Simulation summary

PbGd2Se4 (space group Fd-3m) | r²SCAN | average volume per atom: 32.4 Å³/atom
trigonal EuYO<sub>3</sub> (space group P3m1) | r²SCAN | average volume per atom: 14.0 Å³/atom
orthorhombic Nb<sub>5</sub>PtAuBe (space group Fmmm) | GGA-PBE | average volume per atom: 16.8 Å³/atom
NiCoFeO4 (space group Imma) | HSE | average volume per atom: 10.2 Å³/atom